Relaxed structures from a DFT study of Al(CH3)2 adsorbed on Al-terminated θ-CuAl2(001) precovered with 1.1 iPr-amd per nm²

They can include metastable forms and reference structures, such as a clean host or a free molecule. Learned potentials proposed many of the starting structures, and made any amorphous part.

A slab (Al81C18Cu30H40N4), relaxed in rev-vdW-DF2 with the first 60 atoms held:
173
Lattice="13.5152 0 0 0 13.5152 0 0 0 25" pbc="T T F"
Al 2.275 0.068 6
Al 5.474 0.428 6
Al 13.447 2.275 6
Al 3.131 2.635 6
Al 7.681 2.771 6
Al 10.88 3.131 6
Al 5.338 4.978 6
Al 8.537 5.338 6
Al 13.087 5.474 6
Al 2.771 5.834 6
Al 10.744 7.681 6
Al 0.428 8.041 6
Al 4.978 8.177 6
Al 8.177 8.537 6
Al 2.635 10.384 6
Al 5.834 10.744 6
Al 10.384 10.88 6
Al 0.068 11.24 6
Al 8.041 13.087 6
Al 11.24 13.447 6
Cu 0 0 7.218
Cu 9.461 1.352 7.218
Cu 5.406 2.703 7.218
Cu 1.352 4.055 7.218
Cu 10.812 5.406 7.218
Cu 6.758 6.758 7.218
Cu 2.703 8.109 7.218
Cu 12.164 9.461 7.218
Cu 8.109 10.812 7.218
Cu 4.055 12.164 7.218
Al 3.987 0.924 8.435
Al 7.186 1.284 8.435
Al 11.736 1.419 8.435
Al 1.419 1.779 8.435
Al 9.393 3.627 8.435
Al 12.591 3.987 8.435
Al 3.627 4.122 8.435
Al 6.826 4.482 8.435
Al 1.284 6.33 8.435
Al 4.482 6.69 8.435
Al 9.033 6.826 8.435
Al 12.232 7.186 8.435
Al 6.69 9.033 8.435
Al 9.889 9.393 8.435
Al 0.924 9.529 8.435
Al 4.122 9.889 8.435
Al 12.096 11.736 8.435
Al 1.779 12.096 8.435
Al 6.33 12.232 8.435
Al 9.529 12.591 8.435
Cu 0 0 9.653
Cu 9.461 1.352 9.653
Cu 5.406 2.703 9.653
Cu 1.352 4.055 9.653
Cu 10.812 5.406 9.653
Cu 6.758 6.758 9.653
Cu 2.703 8.109 9.653
Cu 12.164 9.461 9.653
Cu 8.109 10.812 9.653
Cu 4.055 12.164 9.653
Al 10.935 3.101 10.73
Al 2.279 0.055 10.834
Al 5.496 0.439 10.78
Al 3.105 2.584 10.758
Al 5.347 4.972 10.826
Al 13.097 5.515 10.784
Al 2.788 5.828 10.819
Al 10.702 7.677 10.765
Al 4.987 8.237 10.785
Al 8.163 8.523 10.767
Al 2.635 10.421 10.784
Al 0.07 11.268 10.789
Al 8.024 13.096 10.782
Al 11.242 13.415 10.794
Al 13.475 2.264 10.86
Al 7.665 2.786 10.873
Al 8.491 5.319 10.876
Al 0.42 8.076 10.901
Al 5.855 10.785 10.876
Al 10.386 10.866 10.899
Cu 0.05 0.053 12.131
Cu 9.399 1.333 12.105
Cu 5.408 2.748 12.072
Cu 10.733 5.444 12.112
Cu 6.7 6.724 12.076
Cu 1.328 4.011 12.156
Cu 2.664 8.169 12.159
Cu 12.135 9.461 12.209
Cu 8.124 10.819 12.167
Cu 4.058 12.182 12.158
Al 3.911 1.017 12.954
Al 9.422 3.593 12.953
Al 12.489 3.928 12.982
Al 4.427 6.672 13.046
Al 9.7 8.994 13.017
Al 1.064 9.973 13.018
Al 6.44 12.563 13.034
Al 11.684 1.418 13.069
Al 3.615 4.138 13.051
Al 1.228 6.327 13.082
Al 12.238 7.096 13.076
Al 6.725 8.985 13.107
Al 4.247 9.871 13.057
Al 9.609 12.598 13.073
Al 12.165 11.855 13.164
Al 7.206 1.596 13.385
Al 1.363 1.821 13.385
Al 8.781 6.507 13.404
Al 1.876 12.53 13.487
Al 6.461 4.561 13.572
N 7.259 3.001 14.801
C 8.475 3.894 14.768
N 7.966 5.322 14.8
Al 12.032 9.518 14.75
H 0.148 3.396 15.145
N 1.2 1.659 15.332
H 2.848 11.12 15.268
N 2.06 13.002 15.38
H 4.806 1.835 15.514
H 9.674 10.645 15.473
H 6.406 7.536 15.576
H 0.739 8.25 15.602
H 4.745 12.619 15.596
H 9.924 2.553 15.659
H 10.41 4.258 15.661
C 9.553 3.58 15.801
H 2.382 4.087 15.804
H 4.792 3.568 15.916
C 10.591 10.262 15.944
H 6.948 0.453 15.991
C 1.669 0.604 16.019
C 0.606 2.853 15.996
H 5.561 6.03 16.012
H 8.95 7.71 15.972
C 13.251 8.496 15.98
C 2.761 11.88 16.072
C 5.218 2.593 16.202
C 6.744 2.616 16.163
C 7.741 5.911 16.172
C 6.421 6.673 16.262
H 12.76 7.546 16.257
H 12.275 1.811 16.474
H 9.872 6.29 16.523
H 11.042 11.099 16.506
C 4.208 12.2 16.461
C 7.308 1.272 16.636
H 8.406 1.255 16.616
C 1.624 3.847 16.566
C 8.904 6.807 16.603
H 10.312 9.484 16.675
H 1.107 4.785 16.825
H 4.721 11.271 16.756
C 12.942 2.559 16.93
H 7.07 3.385 16.881
H 9.219 3.673 16.851
H 7.682 5.079 16.888
H 13.357 9.087 16.906
H 0.896 11.134 16.908
H 12.363 3.484 17.072
H 4.869 2.35 17.219
C 1.962 11.171 17.174
H 6.275 7.056 17.284
H 2.319 10.134 17.261
H 4.296 12.91 17.296
C 1.754 0.661 17.527
H 2.146 3.492 17.465
H 8.772 7.133 17.646
H 6.98 1.061 17.666
H 2.652 0.157 17.889
H 1.775 1.687 17.893
H 13.239 2.203 17.924
H 0.885 0.153 17.972
H 2.064 11.64 18.161

A slab (Al81C18Cu30H40N4), relaxed in rev-vdW-DF2 with the first 60 atoms held:
173
Lattice="13.5152 0 0 0 13.5152 0 0 0 25" pbc="T T F"
Al 2.275 0.068 6
Al 5.474 0.428 6
Al 13.447 2.275 6
Al 3.131 2.635 6
Al 7.681 2.771 6
Al 10.88 3.131 6
Al 5.338 4.978 6
Al 8.537 5.338 6
Al 13.087 5.474 6
Al 2.771 5.834 6
Al 10.744 7.681 6
Al 0.428 8.041 6
Al 4.978 8.177 6
Al 8.177 8.537 6
Al 2.635 10.384 6
Al 5.834 10.744 6
Al 10.384 10.88 6
Al 0.068 11.24 6
Al 8.041 13.087 6
Al 11.24 13.447 6
Cu 0 0 7.218
Cu 9.461 1.352 7.218
Cu 5.406 2.703 7.218
Cu 1.352 4.055 7.218
Cu 10.812 5.406 7.218
Cu 6.758 6.758 7.218
Cu 2.703 8.109 7.218
Cu 12.164 9.461 7.218
Cu 8.109 10.812 7.218
Cu 4.055 12.164 7.218
Al 3.987 0.924 8.435
Al 7.186 1.284 8.435
Al 11.736 1.419 8.435
Al 1.419 1.779 8.435
Al 9.393 3.627 8.435
Al 12.591 3.987 8.435
Al 3.627 4.122 8.435
Al 6.826 4.482 8.435
Al 1.284 6.33 8.435
Al 4.482 6.69 8.435
Al 9.033 6.826 8.435
Al 12.232 7.186 8.435
Al 6.69 9.033 8.435
Al 9.889 9.393 8.435
Al 0.924 9.529 8.435
Al 4.122 9.889 8.435
Al 12.096 11.736 8.435
Al 1.779 12.096 8.435
Al 6.33 12.232 8.435
Al 9.529 12.591 8.435
Cu 0 0 9.653
Cu 9.461 1.352 9.653
Cu 5.406 2.703 9.653
Cu 1.352 4.055 9.653
Cu 10.812 5.406 9.653
Cu 6.758 6.758 9.653
Cu 2.703 8.109 9.653
Cu 12.164 9.461 9.653
Cu 8.109 10.812 9.653
Cu 4.055 12.164 9.653
Al 4.989 8.22 10.75
Al 2.27 0.104 10.802
Al 5.465 0.414 10.786
Al 13.405 2.271 10.76
Al 7.689 2.739 10.819
Al 10.837 3.101 10.815
Al 5.371 4.984 10.814
Al 8.546 5.279 10.755
Al 2.813 5.863 10.798
Al 10.72 7.668 10.806
Al 0.425 8.014 10.796
Al 8.185 8.529 10.814
Al 2.644 10.404 10.838
Al 10.372 10.904 10.789
Al 0.095 11.247 10.779
Al 7.983 13.078 10.771
Al 11.217 13.459 10.831
Al 3.131 2.629 10.864
Al 13.098 5.474 10.852
Al 5.809 10.755 10.856
Cu 13.418 0.046 12.142
Cu 9.409 1.314 12.132
Cu 6.802 6.705 12.113
Cu 2.724 8.198 12.131
Cu 12.128 9.44 12.104
Cu 8.024 10.802 12.141
Cu 4.036 12.152 12.122
Cu 5.431 2.7 12.151
Cu 1.398 4.082 12.178
Cu 10.809 5.33 12.158
Al 12.529 3.698 12.925
Al 7.056 0.955 13.019
Al 3.802 4.347 13.024
Al 7.169 4.357 12.979
Al 6.512 8.998 12.981
Al 0.891 9.654 12.991
Al 12.003 11.712 13.01
Al 9.51 12.532 13.027
Al 3.966 0.907 13.099
Al 1.411 1.699 13.136
Al 1.283 6.452 13.097
Al 9.077 6.833 13.066
Al 4.532 6.851 13.127
Al 12.254 7.165 13.079
Al 9.84 9.352 13.071
Al 1.728 12.145 13.066
Al 11.568 1.239 13.41
Al 4.005 9.976 13.371
Al 9.69 3.397 13.471
Al 6.12 11.952 13.46
Al 1.46 4.044 14.71
H 2.252 9.16 15.115
H 12.734 13.268 15.149
H 7.931 12.02 15.15
H 8.816 4.816 15.307
N 3.981 10.22 15.314
N 5.992 11.409 15.345
N 11.379 1.266 15.356
N 9.944 3.118 15.401
H 3.974 3.221 15.453
H 12.568 4.931 15.467
H 7.269 3.019 15.827
C 3.066 3.678 15.879
C 13.506 4.612 15.948
C 12.236 0.236 16.013
C 10.661 2.175 16.039
C 2.831 9.546 15.978
C 5.001 10.769 15.993
H 1.638 11.358 16.038
C 7.275 11.774 16.013
H 10.667 12.26 16.006
C 9.113 4.129 16.125
H 7.926 9.7 16.111
H 6.716 0.344 16.244
H 0.435 1.542 16.285
H 3.927 7.685 16.262
H 3.364 4.618 16.377
H 0.361 5.463 16.546
C 7.787 3.556 16.637
H 13.273 3.789 16.644
H 2.699 2.983 16.658
C 1.863 10.499 16.69
C 8 10.619 16.714
C 11.457 12.614 16.685
H 10.827 5.316 16.777
C 3.169 8.287 16.788
H 9.068 10.869 16.806
C 7.222 13.074 16.825
C 13.4 0.775 16.852
H 2.26 7.671 16.879
H 0.917 9.97 16.887
H 12.139 11.769 16.872
H 7.133 4.379 16.968
H 8.251 13.414 17.028
C 9.825 5.041 17.134
H 0.585 13.465 17.058
H 9.238 5.967 17.232
C 10.697 2.179 17.55
H 7.905 2.862 17.482
C 5.067 10.611 17.494
H 10.997 12.885 17.646
H 7.626 10.41 17.724
H 2.235 10.882 17.651
H 13.097 1.203 17.817
H 3.53 8.497 17.804
H 5.512 9.639 17.751
H 6.708 12.975 17.791
H 11.431 2.92 17.898
H 4.07 10.644 17.937
H 10.98 1.208 17.954
H 9.726 2.45 17.968
H 5.667 11.395 17.956
H 9.918 4.607 18.139

A slab (Al81C18Cu30H40N4), relaxed in rev-vdW-DF2 with the first 60 atoms held:
173
Lattice="13.5152 0 0 0 13.5152 0 0 0 25" pbc="T T F"
Al 2.275 0.068 6
Al 5.474 0.428 6
Al 13.447 2.275 6
Al 3.131 2.635 6
Al 7.681 2.771 6
Al 10.88 3.131 6
Al 5.338 4.978 6
Al 8.537 5.338 6
Al 13.087 5.474 6
Al 2.771 5.834 6
Al 10.744 7.681 6
Al 0.428 8.041 6
Al 4.978 8.177 6
Al 8.177 8.537 6
Al 2.635 10.384 6
Al 5.834 10.744 6
Al 10.384 10.88 6
Al 0.068 11.24 6
Al 8.041 13.087 6
Al 11.24 13.447 6
Cu 0 0 7.218
Cu 9.461 1.352 7.218
Cu 5.406 2.703 7.218
Cu 1.352 4.055 7.218
Cu 10.812 5.406 7.218
Cu 6.758 6.758 7.218
Cu 2.703 8.109 7.218
Cu 12.164 9.461 7.218
Cu 8.109 10.812 7.218
Cu 4.055 12.164 7.218
Al 3.987 0.924 8.435
Al 7.186 1.284 8.435
Al 11.736 1.419 8.435
Al 1.419 1.779 8.435
Al 9.393 3.627 8.435
Al 12.591 3.987 8.435
Al 3.627 4.122 8.435
Al 6.826 4.482 8.435
Al 1.284 6.33 8.435
Al 4.482 6.69 8.435
Al 9.033 6.826 8.435
Al 12.232 7.186 8.435
Al 6.69 9.033 8.435
Al 9.889 9.393 8.435
Al 0.924 9.529 8.435
Al 4.122 9.889 8.435
Al 12.096 11.736 8.435
Al 1.779 12.096 8.435
Al 6.33 12.232 8.435
Al 9.529 12.591 8.435
Cu 0 0 9.653
Cu 9.461 1.352 9.653
Cu 5.406 2.703 9.653
Cu 1.352 4.055 9.653
Cu 10.812 5.406 9.653
Cu 6.758 6.758 9.653
Cu 2.703 8.109 9.653
Cu 12.164 9.461 9.653
Cu 8.109 10.812 9.653
Cu 4.055 12.164 9.653
Al 2.246 0.07 10.847
Al 5.505 0.423 10.779
Al 3.11 2.586 10.768
Al 7.676 2.747 10.847
Al 10.909 3.106 10.78
Al 5.314 4.959 10.806
Al 8.517 5.299 10.813
Al 13.109 5.512 10.804
Al 2.76 5.803 10.791
Al 10.74 7.723 10.774
Al 4.989 8.211 10.841
Al 8.178 8.57 10.813
Al 2.597 10.41 10.757
Al 5.838 10.751 10.811
Al 10.39 10.928 10.765
Al 0.066 11.275 10.82
Al 8.038 13.106 10.838
Al 11.223 13.445 10.777
Al 13.458 2.25 10.853
Al 0.433 8.073 10.863
Cu 13.505 0.006 12.138
Cu 9.419 1.345 12.112
Cu 5.465 2.667 12.139
Cu 10.821 5.433 12.106
Cu 2.689 8.132 12.14
Cu 12.198 9.534 12.141
Cu 8.143 10.896 12.13
Cu 3.988 12.183 12.117
Cu 1.323 3.983 12.153
Cu 6.745 6.79 12.181
Al 3.885 0.995 12.982
Al 12.503 3.877 12.997
Al 4.339 6.504 13.001
Al 9.146 6.98 12.987
Al 1.039 9.866 13.01
Al 4.151 9.914 13.041
Al 11.787 11.873 13.009
Al 6.298 12.368 12.985
Al 11.663 1.377 13.105
Al 9.419 3.63 13.073
Al 3.598 4.007 13.102
Al 6.901 4.451 13.069
Al 1.237 6.317 13.087
Al 12.276 7.221 13.078
Al 6.695 9.185 13.137
Al 9.915 9.45 13.057
Al 7.246 1.358 13.367
Al 1.322 1.762 13.383
Al 1.814 12.435 13.44
Al 9.239 12.792 13.458
Al 6.753 6.884 14.716
H 6.291 3.009 15.135
H 0.245 3.374 15.14
H 2.712 10.983 15.202
H 9.747 11.136 15.211
N 7.409 1.311 15.32
N 1.122 1.544 15.326
N 1.931 12.864 15.347
N 8.76 12.918 15.36
H 9.214 6.054 15.543
H 4.229 7.455 15.541
C 8.391 6.703 15.886
C 5.161 7.025 15.943
H 4.571 12.388 15.86
C 8.003 0.314 15.997
C 1.508 0.447 15.999
H 4.737 1.317 15.984
C 6.631 2.39 15.99
C 0.588 2.761 15.998
H 2.488 3.814 15.966
C 2.527 11.685 16.042
H 8.821 7.695 16.095
C 9.36 11.744 16.057
H 8.361 3.67 16.248
H 7.478 10.656 16.164
H 11.318 12.658 16.224
H 12.144 1.875 16.32
H 4.913 6.041 16.375
H 0.589 10.81 16.485
C 3.923 11.934 16.626
C 5.323 1.957 16.664
C 1.657 3.634 16.667
C 12.838 2.554 16.839
C 7.484 3.345 16.829
H 8.031 6.282 16.842
H 5.491 7.686 16.767
C 8.386 10.799 16.771
H 4.722 2.856 16.871
H 1.219 4.611 16.922
H 8.87 9.817 16.881
H 4.368 10.968 16.914
C 10.617 12.095 16.861
H 12.327 3.523 16.955
C 1.578 10.905 16.959
H 6.889 4.239 17.069
H 1.98 9.89 17.102
H 11.118 11.167 17.181
C 7.739 0.154 17.476
C 1.434 0.427 17.509
H 3.931 12.585 17.512
H 5.461 1.421 17.613
H 2.076 3.204 17.588
H 6.858 13.022 17.616
H 13.031 2.159 17.845
H 7.839 2.923 17.779
H 8.092 11.13 17.775
H 10.414 12.695 17.76
H 0.472 13.507 17.822
H 1.507 1.427 17.935
H 2.229 13.332 17.942
H 7.527 1.108 17.957
H 1.449 11.354 17.953
H 8.581 13.208 17.994

A slab (Al81C18Cu30H40N4), relaxed in rev-vdW-DF2 with the first 60 atoms held:
173
Lattice="13.5152 0 0 0 13.5152 0 0 0 25" pbc="T T F"
Al 2.275 0.068 6
Al 5.474 0.428 6
Al 13.447 2.275 6
Al 3.131 2.635 6
Al 7.681 2.771 6
Al 10.88 3.131 6
Al 5.338 4.978 6
Al 8.537 5.338 6
Al 13.087 5.474 6
Al 2.771 5.834 6
Al 10.744 7.681 6
Al 0.428 8.041 6
Al 4.978 8.177 6
Al 8.177 8.537 6
Al 2.635 10.384 6
Al 5.834 10.744 6
Al 10.384 10.88 6
Al 0.068 11.24 6
Al 8.041 13.087 6
Al 11.24 13.447 6
Cu 0 0 7.218
Cu 9.461 1.352 7.218
Cu 5.406 2.703 7.218
Cu 1.352 4.055 7.218
Cu 10.812 5.406 7.218
Cu 6.758 6.758 7.218
Cu 2.703 8.109 7.218
Cu 12.164 9.461 7.218
Cu 8.109 10.812 7.218
Cu 4.055 12.164 7.218
Al 3.987 0.924 8.435
Al 7.186 1.284 8.435
Al 11.736 1.419 8.435
Al 1.419 1.779 8.435
Al 9.393 3.627 8.435
Al 12.591 3.987 8.435
Al 3.627 4.122 8.435
Al 6.826 4.482 8.435
Al 1.284 6.33 8.435
Al 4.482 6.69 8.435
Al 9.033 6.826 8.435
Al 12.232 7.186 8.435
Al 6.69 9.033 8.435
Al 9.889 9.393 8.435
Al 0.924 9.529 8.435
Al 4.122 9.889 8.435
Al 12.096 11.736 8.435
Al 1.779 12.096 8.435
Al 6.33 12.232 8.435
Al 9.529 12.591 8.435
Cu 0 0 9.653
Cu 9.461 1.352 9.653
Cu 5.406 2.703 9.653
Cu 1.352 4.055 9.653
Cu 10.812 5.406 9.653
Cu 6.758 6.758 9.653
Cu 2.703 8.109 9.653
Cu 12.164 9.461 9.653
Cu 8.109 10.812 9.653
Cu 4.055 12.164 9.653
Al 2.246 0.062 10.85
Al 5.51 0.416 10.78
Al 3.107 2.579 10.766
Al 7.683 2.758 10.845
Al 10.908 3.107 10.776
Al 5.319 4.956 10.815
Al 13.102 5.511 10.809
Al 2.757 5.806 10.796
Al 10.733 7.713 10.782
Al 4.989 8.21 10.83
Al 8.193 8.553 10.814
Al 2.6 10.408 10.766
Al 5.839 10.747 10.806
Al 10.384 10.913 10.779
Al 0.064 11.274 10.819
Al 8.041 13.096 10.839
Al 11.222 13.435 10.774
Al 13.458 2.25 10.854
Al 8.529 5.325 10.856
Al 0.426 8.073 10.862
Cu 13.504 0.006 12.136
Cu 9.419 1.331 12.109
Cu 5.465 2.649 12.138
Cu 10.811 5.437 12.115
Cu 2.678 8.139 12.136
Cu 12.194 9.537 12.135
Cu 8.142 10.873 12.13
Cu 3.99 12.17 12.122
Cu 1.324 3.987 12.16
Cu 6.755 6.783 12.15
Al 3.881 0.984 12.98
Al 12.499 3.874 13
Al 4.323 6.515 12.995
Al 9.901 9.369 13.023
Al 1.029 9.866 13.014
Al 4.185 9.892 13.043
Al 11.792 11.868 13.014
Al 6.302 12.351 12.983
Al 11.663 1.372 13.102
Al 9.434 3.607 13.071
Al 3.608 3.998 13.103
Al 6.889 4.407 13.078
Al 1.214 6.329 13.082
Al 12.254 7.235 13.087
Al 6.712 9.133 13.136
Al 9.135 6.892 13.18
Al 7.252 1.338 13.374
Al 1.322 1.762 13.383
Al 1.809 12.431 13.439
Al 9.246 12.769 13.45
Al 6.872 6.678 14.62
H 0.254 3.378 15.143
H 6.423 3.044 15.183
H 9.791 6.166 15.215
H 2.758 11.003 15.192
H 9.722 11.073 15.17
N 7.428 1.272 15.33
N 1.122 1.542 15.326
N 1.937 12.866 15.343
N 8.746 12.858 15.349
C 8.798 6.576 15.484
H 4.583 12.457 15.847
H 4.747 7.456 15.931
C 7.994 0.249 15.995
C 1.51 0.446 15.998
H 4.755 1.439 15.979
C 6.715 2.38 16.021
C 0.593 2.761 15.999
H 2.5 3.8 15.971
H 8.974 7.545 15.976
C 2.56 11.699 16.034
C 9.324 11.661 16.024
H 7.432 10.583 16.067
H 8.433 5.858 16.241
C 5.699 6.974 16.203
H 12.143 1.885 16.317
H 8.533 3.517 16.31
H 11.279 12.565 16.259
H 0.645 10.775 16.477
C 3.951 11.981 16.614
C 5.377 2.019 16.679
C 1.667 3.625 16.671
H 5.459 6.022 16.706
C 8.33 10.704 16.694
C 12.842 2.558 16.84
H 8.806 9.715 16.786
H 4.836 2.95 16.909
C 7.632 3.252 16.885
H 1.235 4.605 16.928
H 6.214 7.627 16.928
H 4.423 11.025 16.894
C 10.567 11.98 16.862
H 12.337 3.529 16.959
C 1.631 10.897 16.953
H 7.104 4.181 17.148
H 2.059 9.892 17.099
H 11.061 11.041 17.157
C 7.692 0.052 17.463
C 1.432 0.421 17.508
H 3.945 12.627 17.504
H 5.473 1.448 17.613
H 2.083 3.19 17.591
H 6.799 12.928 17.559
H 8.019 11.009 17.701
H 13.031 2.158 17.844
H 7.955 2.782 17.824
H 10.348 12.547 17.779
H 0.471 13.494 17.815
H 1.497 1.42 17.939
H 1.488 11.345 17.945
H 2.228 13.329 17.942
H 7.479 0.992 17.969
H 8.513 13.077 17.988
